Calculated properties

crystal & symmetry & case & functional & result \\
\hline
AuN₄₈W₂₃ & P1 & - & HSE06 & calculated band gap 0.3 eV \\
rhombohedral CaSe$_2$Sn & R$\bar{3}$m, #166 & neutral point defect Vac$_{\mathrm{Sn}}$, Sn-rich & r²SCAN & formation energy 0.5 eV \\
orthorhombic AsBiSe & Pnma, #62 & - & r²SCAN+rVV10 & bulk modulus 35 GPa \\
rhombohedral As$_2$O$_8$Sr$_3$ & R$\bar{3}$m, #166 & - & r²SCAN+rVV10 & shear modulus 48 GPa; Young's modulus 124 GPa \\